Calculated properties

LaMnRuP2 (I-4m2, tetragonal), neutral native P interstitial (P_i), 25-atom supercell, elemental reference states | HSE06 (remark: doubtful: it includes the strain energy of another functional's geometry) | defect formation energy 1.54 eV
TiTcPtAl (F-43m, cubic), neutral antisite Ti on the Al sublattice (TiAl), 32-atom supercell, elemental reference states | r2SCAN | defect formation energy 0.51 eV
Ca2Pt4Ga3Al (P-4m2), neutral Pt vacancy (site 3 of 3), 30-atom cell, from the pure elements | rev-vdW-DF2 (remark: doubtful: it includes the strain energy of another functional's geometry) | defect formation energy 2.50 eV
Ge7S2Se2Te3 (Cm), neutral Ge interstitial, 56-atom cell, from the pure elements | r2SCAN (remark: doubtful: it includes the strain energy of another functional's geometry) | defect formation energy 2.36 eV